Simulation summary

gaseous [(LiBr)2]⁺, doublet, cation of: lithium bromide dimer
functional: ωB97X-D3(BJ)
Hirshfeld charge per Li atom: 0.57 e
Hirshfeld charge per Br atom: -0.07 e
Hirshfeld Nα − Nβ for each Li atom: 0.01
Hirshfeld Nα − Nβ for each Br atom: 0.49